- α-cristobalite SiO<sub>2</sub>(101) surface with 4.9 single silanol groups per nm², band of the O-H stretch of weakly hydrogen-bonded OH bonded to Si (one mode per cell) at the reacting site after the step O-SiMe3* + SiH2Cl2 → O-SiH2Cl* + SiMe3Cl (earlier: SiMe3(NMe2) binds at O-H and loses NMe2 as HNMe2), simulation cell of 1.6 nm²: r2SCAN+rVV10 (remark: not checked against measurements; the product may have lower forms) IR intensity per cell from the dynamic dipole normal to the surface 83 km/mol